First-principles data

Compound  Space group  System  Functional  Remark  Result
tetragonal PdCoFe2  P4/mmm, No. 123  biaxial ε_∥ = -1.5%, (001) plane  PBEsol  -  average volume per atom 12.1 A^3/atom
Ga2SbBr  R-3m  on the lattice of Ga2SbCl  PBEsol  -  mean NN distance 2.826 angstrom; ⟨d⟩ from the Br site to its 6 NNs 3.003 angstrom
orthorhombic indium monoiodide  Cmcm, No. 63  pressurized to 1.5 GPa  PBE  -  computed lowest direct bandgap 1.082 eV
Hf2FeRh5B2  P4/mbm  -  PBE  -  formation energy -0.69 eV per atom
hexagonal BiInNi4  P-6m2, No. 187  -  r²SCAN  -  mean density of states in a window of roughly ±0.2 eV centred on E_F 0.691 states/eV per atom
elpasolite dipotassium sodium aluminum hexafluoride  -  (111) plane strained biaxially by +2%, remaining dimensions unchanged  PBEsol  -  strain energy per atom 3.587 meV per atom; average of the two in-plane principal stresses (tension taken as positive) 2.027 GPa
tetragonal Al7Sn  P4/mmm, No. 123  -  PBE  doubtful  mean density of states in a window of roughly ±0.2 eV centred on E_F 0.389 states/eV per atom
MoSe2  -  sheet, +1% biaxial strain in its plane  RPBE  -  conduction band minimum below the vacuum level 4.02 eV
trigonal AgInBrI  P3m1, No. 156  -  PBE+D3(BJ)  -  formation energy -0.42 eV per atom
HfNbV2O8  P2/m  +3% biaxial strain in the (001) plane  LDA  -  mean density of states in a window of roughly ±0.4 eV centred on E_F 0.557 states/eV per atom; spin polarisation near the Fermi level 85.36 %; maximum site-projected spin moment 1.336 Bohr magnetons; strain energy per atom 15.60 meV per atom; average of the two in-plane principal stresses (tension taken as positive) 8.437 GPa
WTaS2Se2  -  2D form  PBEsol  doubtful  work function φ 5.72 eV
tetragonal In2AsSb  P-4m2, No. 115  -  MACE-MPA-0 (machine-learned potential)  -  VRH shear modulus G 18.38 GPa; modulus of elasticity (Hill average) 48.57 GPa; C11 75.84 GPa; C12 22.95 GPa; C13 38.11 GPa; C33 58.36 GPa